DFT results

crystal & symmetry & method & result \\
\hline
HfI & P4/nmm, no. 129 & r²SCAN+D4 & largest principal value of the plasma frequency tensor 1.78 eV; ρλ 51.8 10⁻¹⁶ Ω m²; best-axis resistivity scaling figure of merit ρ$_{0}$ × λ 47.1 10⁻¹⁶ Ω m²; resistivity scaling figure of merit ρ$_{0}$ × λ (worst axis) 64.4 10⁻¹⁶ Ω m² \\
Au2Al3 & P-3m1 & r²SCAN+rVV10 & largest principal value of the plasma frequency tensor 7.01 eV \\
HgBS & P-3m1 & r²SCAN+rVV10 & largest principal value of the plasma frequency tensor 4.17 eV \\
Cu$_{3}$Au$_{2}$ & I4/mmm, no. 139 & r²SCAN+rVV10 & largest principal value of the plasma frequency tensor 8.23 eV \\
LiAuIn$_{2}$ & Fm-3m, no. 225 & r²SCAN+rVV10 & largest principal value of the plasma frequency tensor 7.45 eV \\
KSr2As & R-3m & r²SCAN+rVV10 & largest principal value of the plasma frequency tensor 3.04 eV \\
YBi2Se4 & R-3m & r²SCAN+D4 & largest principal value of the plasma frequency tensor 2.77 eV; ρλ 32.4 10⁻¹⁶ Ω m²; best-axis resistivity scaling figure of merit ρ$_{0}$ × λ 24.8 10⁻¹⁶ Ω m²; resistivity scaling figure of merit ρ$_{0}$ × λ (worst axis) 83.9 10⁻¹⁶ Ω m² \\